DFT results

- PdScTe [Pnma], (210) slab: DFT-r2SCAN surface energy 0.33 J/m2
- Rb5SnP3 [P2_1/c], temperature: 300: r2SCAN+rVV10 lattice thermal conductivity in its best direction at 300 K by the Boltzmann equation in r2SCAN 0.39 W/(m K), mean lattice thermal conductivity with one isotope of each element at 300 K by the Boltzmann equation in r2SCAN 0.36 W/(m K), share of the heat-carrying phonons' scattering that is by four-phonon collisions at 300 K by the Boltzmann equation in r2SCAN 13.5 %, free path beyond which half of the heat is carried at 300 K by the Boltzmann equation in r2SCAN 7.1 nm, lattice thermal conductivity along a at 300 K by the Boltzmann equation in r2SCAN 0.36 W/(m K), lattice thermal conductivity along b at 300 K by the Boltzmann equation in r2SCAN 0.32 W/(m K)